transition-state theory on rev-vdW-DF2//r2SCAN+rVV10 predicts that tetrakis(dimethylamido)hafnium adsorbed on a full inhibitor layer of ethanol (bound by EtOH + OH* → C2H5O* + H2O; 3.4 per nm²) on a-MoO₃ surface (4.1 OH nm⁻²) representing the native oxide of molybdenum (surface cell area 1.46 nm², p = 10 Pa) (remark: not checked against measurements; one patch of a glass that a learned potential made; with estimated vibrations) has a log10 θeq of the intact molecule at 250 °C, neglecting reactions of -4.8.

transition-state theory on HSE06-D3(BJ)//r2SCAN+rVV10 predicts that MoF6 adsorbed on a full inhibitor layer of acetic acid (bound by AcOH + OH* → C2H3O2* + H2O; 3.4 per nm²) on a-SiO₂ with a surface OH coverage of 4.1 per nm² (surface cell area 1.45 nm², p = 10 Pa) (remark: not checked against measurements; one patch of a glass that a learned potential made; the slab has a lower form; with estimated vibrations) has a log10 θeq of the intact molecule at 400 °C, neglecting reactions of -12.2.